Simulation summary

[PBEsol ΔSCF on r2SCAN+rVV10 geometries] clean Ru(0001) surface, surface Ru atom (bonded to 9 Ru, and to N of the adsorbate; 0.1 Å above the adsorbate-free surface's top heavy atom; one of 2 alike) beside the adsorbed product of the step SiMe3(NMe2) → SiMe3* + NMe2*, adsorption density 0.99 nm⁻² (remark: its lab check passed, but had no case like this; the product may have lower forms): binding energy E_b of the ruthenium 3d5/2 level with respect to the Fermi energy after calibration to one experimental line = 279.83 eV, binding energy offset of the ruthenium 3d5/2 photoemission peak from the substrate's own peak = -0.17 eV